Calculated properties

Formula	Space group	System	Theory	Remark	Result
V2WMoS8	Pmm2	+1.5% biaxial strain in the (010) plane	PBE+D3(BJ)	-	cell parameter a 3.193 Å; b lattice parameter 11.69 Å; unit-cell edge length c 5.542 Å; crystal density 5.125 g/cc; mean NN distance 2.367 Å; smallest first-neighbour distance of molybdenum 2.395 Å
Ga4AsBi3	Amm2, No. 38	on the lattice of Ga4AsSb3	SevenNet-l3i5 (machine-learned potential)	without LO-TO splitting	highest-frequency Γ mode without LO–TO splitting 228 cm^-1
GaAlCO	R3m, No. 160	-	MACE-MPA-0 (machine-learned potential)	-	volume per atom 12.3 Å³ per atom
AgLi	P3m1, No. 156	+2% uniaxial strain along [11-20]	PBE	-	calculated VBM–CBM gap 0.00 eV
NiPdCoMn	Pmm2, No. 25	-1% biaxial strain in the (001) plane	LDA	-	electronic density of states near the Fermi level (within about 0.2 eV) 1.669 states/eV per atom; Fermi-surface average of v_F 1.610 10⁵ m/s; spin polarisation near the Fermi level 3.31 %; maximum site-projected spin moment 2.456 μB; E(ε) − E(0) 2.676 meV per atom; mean biaxial stress (tension positive) -3.612 GPa
Ge2Si	P3m1, No. 156	+0.75% uniaxial strain along [11-20]	PET-MAD-S 1.6 (machine-learned potential)	-	E(ε) − E(0) 0.344 meV per atom; uniaxial stress σ (positive in tension) 0.758 GPa
Re2Mn2O7	I41/amd, No. 141	-	r2SCAN	-	maximum site-projected spin moment 4.550 μB
ordered Sn0.75Si0.25O2	R-3, No. 148	-	mBJ	-	average electron effective mass 0.25 mₑ